Calculated properties

We ran r2SCAN with HSE06 band edges on the Ca_Ga defect in monoclinic Ga2CaO4 (site 4e at 0.3 0.1 0.89, in the growth that favours it most) (remark: further charges may be stable) and found that its formation energy with Fermi level in mid gap is 2.13 eV.

When the Al_Sc defect in rock-salt ScN (space group Fm-3m) (in the growth that favours it most) is calculated with r2SCAN with HSE06 band edges, the formation energy with Fermi level in mid gap is 1.28 eV.

When the (1 0 0) surface plane of monoclinic CuLi2O2 (space group C2/m) (terminated by Li over O) is calculated with r2SCAN, the moment within spheres of topmost atoms (Cu) is 0.63 μB.

When the V_Au defect in orthorhombic Au2Se3O10 (space group Cmc2_1) is calculated with r2SCAN+rVV10 with HSE06 band edges, the unpaired electrons (charge +1) is 0.00 and the unpaired electrons (charge -1) is 2.

We ran r2SCAN with HSE06 band edges on the N_O defect in monoclinic Pb3GeO5 (space group P2_1) (site 2a at 0.33 0.09 0.31) and found that its transition level above valence band (0/-1) is 0.99 eV and its transition level below conduction band (0/-1) is 2.31 eV.

When rhombohedral Ta2CSe2 (space group R-3m) is calculated with r2SCAN+rVV10, the exfoliation energy is 23.2 meV/Å², the exfoliation energy is 44 meV/atom, the exfoliation energy from a better stacking is 25.3 meV/Å², the layer states at Fermi level is 0.16 per eV per atom and the layer work function is 5.05 eV.

When the Li_Mg defect in huanzalaite (WMgO4) (in the growth that favours it most) is calculated with r2SCAN with HSE06 band edges (remark: further charges may be stable), the formation energy with Fermi level at valence band top (charge +1) is 1.98 eV, the formation energy with Fermi level at valence band top (charge 0) is 1.81 eV and the formation energy with Fermi level at valence band top (charge -1) is 2.86 eV.

We ran r2SCAN on the (10-11) surface of Mn2Fe(CN)6 (space group P-31m) (ending in half a plane of N over C, half a plane of N and MnC) and found that its surface energy is 0.76 J/m².

When a random solid solution of RuSc0.5Si0.5 (space group Pm-3m) is calculated with r2SCAN, the mixing energy is -98.6 meV/atom, the interaction parameter is -0.789 eV per shared site, the density is 8.05 g/cm³ and the volume above Vegard's law is -0.3 %.

We ran r2SCAN on the (011) surface of Ca12Zn5In (space group Immm) (ending in Zn over 2 Ca) and found that its work function is 2.93 eV.

When diffusion of the N_O-V_O complex in Sc2O3 (bixbyite, q = +1) is calculated with RPA+ on HSE06's orbitals (remark: this method missed its lab check), the migration barrier (in all three dimensions) is 1.69 eV.

We ran r2SCAN with HSE06 band edges on the F_Se defect in cubic RuSe2 (space group Pa-3) (in the growth that favours it most) and found that its formation energy with Fermi level in mid gap is 1.04 eV.

We ran HSE06 on N on S's site in rock-salt SrS (space group Fm-3m) and found that its transition level above valence band (+2/+1) is 0.86 eV, its transition level below conduction band (+2/+1) is 2.59 eV, its transition level above valence band (+1/0) is 0.89 eV, its transition level below conduction band (+1/0) is 2.56 eV, its transition level above valence band (0/-1) is 1.89 eV and its transition level below conduction band (0/-1) is 1.55 eV.

When the Fe_Li defect in monoclinic PrLiO2 (space group P2_1/c) (in the growth that favours it most) is calculated with r2SCAN with HSE06 band edges (remark: further charges may be stable), the formation energy with Fermi level at valence band top (charge +3) is -4.46 eV, the formation energy with Fermi level at valence band top (charge +2) is -3.90 eV, the formation energy with Fermi level at valence band top (charge +1) is -1.73 eV, the formation energy with Fermi level at valence band top (charge 0) is 1.57 eV, the formation energy with Fermi level at valence band top (charge -1) is 5.83 eV and the formation energy with Fermi level at valence band top (charge -2) is 10.89 eV.

We ran HSE06 on a random solid solution of Cu2CdSnTe2.5S1.5 (space group I-42m) and found that its calculated band gap with spin-orbit coupling is 0.65 eV, its calculated gap bowing is 0.56 eV and its bowing with spin-orbit coupling is 0.27 eV.

When InAlAs2 (space group R3m) is calculated with r2SCAN+rVV10, the calculated band gap is 1.10 eV.